Calculated properties

HSE03 gives SnYBa2O6 [Fm-3m, No. 225] a mean density of states in a window of roughly ±0.4 eV centred on E_F of 0.677 states/eV per atom.
r2SCAN meta-GGA gives cobalt at the nickel position (CoNi) (next to 12 Ni) in Ni3Cr [P4/mmm, No. 123] (substitution level 1/27) (remark: doubtful: the cell isn't fully relaxed) a mean density of states in a window of roughly ±0.4 eV centred on E_F of 1.063 states/eV per atom, a near-E_F spin polarization of -36.54 %, a M_tot per cell of 17.92 Bohr magnetons and a max. atomic spin moment m_s of 2.574 Bohr magnetons.
optB86b-vdW gives nickel at the germanium position (NiGe) in tungsten digermanide (WGe2) [I4/mmm, No. 139] (with 5.56% nickel) a mean density of states in a window of roughly ±0.4 eV centred on E_F of 0.376 states/eV per atom.
DFT-LDA gives a neutral vacancy on the molybdenum sublattice (v_{Mo}) in Mo4VGe3 [C2/c, No. 15] (32-atom supercell) a mean density of states in a window of roughly ±0.4 eV centred on E_F of 0.664 states/eV per atom.
DFT (PBEsol) gives tin at the molybdenum position (SnMo) in CrMoW3N5 [P3m1, No. 156] (substitution level 1/4) a mean density of states in a window of roughly ±0.4 eV centred on E_F of 0.597 states/eV per atom.
r2SCAN+rVV10 gives MnCr4AgSe8 [I-4m2, No. 119] a mean density of states in a window of roughly ±0.4 eV centred on E_F of 0.263 states/eV per atom, a near-E_F spin polarization of 68.14 % and a max. atomic spin moment m_s of 4.295 Bohr magnetons.
DFT (PBEsol) gives a neutral Cr vacancy in ZrCrB [P4/nmm] (24-atom cell) a mean density of states in a window of roughly ±0.4 eV centred on E_F of 0.829 states/eV per atom.
DFT-LDA predicts that bismuth at the silicon position (BiSi) in Ti2CSi MAX phase (substitution level 1/8) has a mean density of states in a window of roughly ±0.4 eV centred on E_F of 0.385 states/eV per atom.